Computed values

optB88-vdW gives a neutral H vacancy (site 1 of 5) in KMgH9C2O10 [P-1] (46-atom cell) a total magnetic moment per cell of 1 μB and a maximum site-projected spin moment of 0.336 μB.

HSE06 gives the (110) surface of cubic Ir-Rh-Zn-Sn compound IrRhZnSn [F-43m] (11.0 Å thick layer) a calculated bandgap of 0.0 eV.